rev-vdW-DF2 gives Ru(Me-amd)2(CO)2 adsorbed on Ru(0001) precovered with 5.7 CO per nm² (1.59 nm² cell, Me-amd: N,N'-dimethylacetamidinate) a maximum Ru-N bond length within the adsorbate of 2.21 Å, a maximum Ru-C bond length within the adsorbate of 2.20 Å and a maximum C-O bond length within the adsorbate of 1.21 Å.